According to r2SCAN+rVV10, rhombohedral LiC3O3N3H3Cl [R3m] has a hull distance of 0.0 meV/atom, an E_coh per atom of 4.92 eV/atom and a density of 1.81 g/cm3.
According to r2SCAN, hexagonal Nb6MnGa2 [P-62m] has a formation enthalpy of -0.2 eV/atom.
At the r2SCAN level, tetragonal Sr3Sn2N2 [I4/mmm] shows a shear modulus G of 37.0 GPa, a tensile modulus of 90.5 GPa, a transverse contraction ratio of 0.22, a density of 5.28 g/cm3, a bulk modulus of 53.4 GPa and a universal elastic anisotropy (A_U) of 0.15.
At the r2SCAN level, monoclinic La3RhGa [C2/m] shows a stiffness coefficient c46 of 8.4 GPa.